Calculated properties

r²SCAN+D4 predicts that beta-V2O5 in P21/m has an incompressibility of 59 GPa. As measured, V2O5 (Pmmn) has a bulk modulus of 50 GPa.
r²SCAN predicts that La₃Ag₃Bi₄ in I4̄3d, No. 220 has an E_f of -0.8 eV atom⁻¹.
r²SCAN predicts that RhN in Fm3̄m, No. 225 has a mass density of 9.72 g/cm^3, a crystal binding energy relative to isolated atoms of 4.33 eV atom⁻¹ and an electronic density of states at the Fermi level N(EF) of 1.249 per eV per atom.
derived from r²SCAN, and from the RPA on the lowest face (on RPBE's orbitals, with r²SCAN's relaxation) gives Mo₃N₂ in R3̄m, No. 166 a Griffith critical stress intensity factor from the random-phase approximation of 1.536 MPa √m.
HSE06+D3 predicts that SrCuScTe3 in Cmcm has a computed Eg^dir of 1.13 eV, a computed E_gap with SO coupling of 0.52 eV, a mass density of 6.18 g/cm^3 and an energy relative to competing phases of -32 meV per atom.
r²SCAN+U gives Lu₂₄Cu₇MoO₄₈ in P1, No. 1 an incompressibility of 154 GPa.
r²SCAN gives KCuO in Cmcm a mass density of 3.09 g/cm^3, an energy relative to competing phases of 20 meV per atom and a crystal binding energy relative to isolated atoms of 3.59 eV atom⁻¹. Experiment gives KCuO (KAgO type, I-4m2) a density of 3.32 g/cm³ (X-ray density).
NEVPT2 gives ordered CdTe₀.₇₅S₀.₂₅ in Pmm2, No. 25 a position of the ⁴A_2(⁴F) → ⁴T_1(⁴F) band of Co²⁺ of 0.61 eV and an energy of the ⁴T_1(⁴P) absorption band of Co²⁺ of 2.21 eV.
r²SCAN predicts that a neutral Y vacancy in YPdGa in Pnma (Y-rich) has a defect formation enthalpy ΔHf of 3.3 eV.
r²SCAN gives V6NiGe in Pm-3 an incompressibility of 200 GPa.
r²SCAN+rVV10 predicts that Sc₂CuSe in Cmcm, No. 63 has an elongation of the Wulff shape of 1.02, an ECS flatness of 1.952, a Wulff area fraction of the main facet family of 49 %, a ⟨γ⟩_Wulff of 0.85 J/m2, a ΔEf (5 nm particle) of -0.895 eV atom⁻¹ and an ECS sphericity of 0.80.
r²SCAN predicts that ZrCoP in Pnma, No. 62 has an E_f of -1.1 eV atom⁻¹.
r²SCAN+rVV10 predicts that Ga4GeAs2S in I-42m has a volume per atom of 22 A^3/atom.
r²SCAN+rVV10 gives YBi₁₅O₂₄(102̄) surface in Pm, No. 6 a γ_surf of 0.6 J/m2.
r²SCAN gives YAl₂ in Cmmm, No. 65 a transport spin polarisation Pt (negative for minority spin) of 0.00 %, a lowest Drude plasma frequency in any crystal direction of 3.41 eV, a max. eigenvalue of the ωp tensor of 4.98 eV, a resistivity scaling figure of merit ρ0 × λ of 16.7 10⁻¹⁶ Ω m², a ρλ along the best axis of 11.9 10⁻¹⁶ Ω m² and a ρλ along the worst axis of 22.6 10⁻¹⁶ Ω m².
r²SCAN predicts that the (114) surface of ZrNi2B2 in I4/mmm (no spin) has a γ_surf of 2.6 J/m2.
PET-MAD, on structures that it relaxed and DFT didn't predicts that ullmannite-type PdSbTe(100) surface (remark: on (100), O next to Sb, H to Pd) has a MLIP activation barrier Ea for H₂O dissociation from the gas phase at MLIP-optimized geometries of 1.16 eV, an energy barrier for H₂O(ads) dissociation from a machine learning force field (MLFF), with structures optimised by the same model of 1.36 eV, a transition-state energy ETS for dissociative adsorption of H₂O (ML force field for both relaxation and energies) of 1.16 eV and a machine-learned force field (MLFF) energy of side-by-side H₂O dissociation products at MLFF-optimized geometries of 0.51 eV.
r²SCAN predicts that Tl₆TeO₆ in R3̄, No. 148 has a net spin moment of 0.0 μ_B/atom.
r²SCAN gives PtBe₈Sn₃Si₄As₁₆ in I4̄, No. 82 a volume per atom of 20 A^3/atom.
r²SCAN+U gives Fe₇Sc(PO₄)₈ in P1, No. 1 (remark: the magnetic order is undecided) a net spin moment of 0.1 μ_B/atom.
r²SCAN gives W₂₆Ge in Im3̄m, No. 229 (NSP calculation) a volume per atom of 16 A^3/atom.
r²SCAN+rVV10 predicts that CaGe2O5 in Cmce has a computed E_gap of 3.2 eV.
r²SCAN predicts that Ba₂NF in R3̄m, No. 166 has a hole polaron level depth (ε_pol − E_VBM) of 0.91 eV, a self-trapping energy EST of a hole of 0.37 eV and a self-trapped hole (STH) migration energy of 0.05 eV.
r²SCAN predicts that the (001) surface of LaVO4 in I41/a (remark: on (001), nearest to La and O) has an energy barrier for H₂ dissociation from the molecularly adsorbed state (r²SCAN) of 1.31 eV, an energy barrier for dissociating gaseous H₂ on the surface (r²SCAN) of 1.202 eV and a DFT-r2SCAN transition-state energy for bond cleavage in H₂ of 1.20 eV.